Simulation summary

Within r²SCAN, ordered In0.125Ga0.375Al0.5N [R3m, #160] is found to have a formation energy per atom of -1.0 eV per atom. Within r²SCAN, PbHg3Te4 [I-42m] (remark: without LO-TO splitting) is found to have a highest-frequency Γ mode without LO–TO splitting of 125 cm⁻¹. Within GGA-PBEsol, ordered Ge1.25Si1.75C [Pm, #6] (under uniaxial strain of +2% in the [001] direction) is found to have an average volume per atom of 16 Å³/atom. Within PET-OMAD-S (machine-learned potential), TlCuTiSe3 [P2_1/m, #11] is found to have an average volume per atom of 22 Å³/atom. Within r²SCAN, SrMg4O5 [C2/m, #12] is found to have a unit cell dimension a of 10.12 Å, a length of lattice vector b of 3.056 Å, a c of 8.071 Å, a calculated density of 3.910 g/cm3, an average distance from each atom to its closest neighbor of 2.104 Å and a lattice parameter β (conventional cell) of 115.7 degrees. Within HSE06+D3(BJ), C9H6FeO8 [P-1, #2] is found to have a calculated Eg of 3.7 eV. Within HSE, Ba4CuAuAs2 [P4/mmm] is found to have a formation energy per atom of -0.9 eV per atom. CaCuO2 [Cmmm] (-1.5% biaxial strain in the (010) plane) was studied in HSE, where its E_strain equals 4.994 meV atom⁻¹ and its average in-plane normal stress (+ tensile, − compressive) equals -4.596 GPa. Within HSE, silica [P6_322, #182] (remark: doubtful) is found to have a hole conductivity effective mass (directional harmonic mean) of 1.592 m_0. Within SevenNet-0 (machine-learned potential), Cr2Cu3Ge [P6_3/mmc, #194] (remark: not the ground state) is found to have a modulus of rigidity (Hill average) of 53.87 GPa, a Young's modulus (Voigt–Reuss–Hill average) of 138.0 GPa, a single-crystal elastic constant C11 of 200.0 GPa, a single-crystal elastic constant C12 of 84.07 GPa, a single-crystal elastic constant C13 of 53.21 GPa and a single-crystal elastic constant C33 of 173.3 GPa. Pu2Pt2Sn [P4/mbm, #127] was studied in HISS, where its electronic DOS in a window of about ±0.2 eV centered on the Fermi energy equals 0.417 states/eV per atom, its spin polarization P close to the Fermi level equals 32.78 % and its highest spin moment of any atom equals 4.762 Bohr magnetons. Within GGA-PBEsol, GaAl5P4As2 [Cm, #8] ((001) biaxial strain, ε = +2%) is found to have a hole conductivity effective mass (directional harmonic mean) of 0.337 m_0, an E_strain of 7.306 meV atom⁻¹ and an average in-plane normal stress (+ tensile, − compressive) of 2.733 GPa. Within r²SCAN, ordered Bi2SSe0.5Te1.5 [Imm2, #44] is found to have a calculated density of 7.265 g/cm3, an average distance from each atom to its closest neighbor of 2.921 Å, a unit cell dimension a of 4.362 Å, a length of lattice vector b of 6.095 Å, a c of 23.42 Å and a mean first-shell distance at the Bi site of 3.090 Å. Within HSE, HfCu2Zn [P4/mmm, #123] is found to have a calculated Eg of 0.0 eV. Within r²SCAN, VCo2Pt [P4/mmm] (remark: doubtful) is found to have a formation energy per atom of -0.3 eV per atom. Within MGGAC, Sc2Ni2S7 [Fd-3m, #227] is found to have an electronic DOS in a window of about ±0.4 eV centered on the Fermi energy of 0.272 states/eV per atom.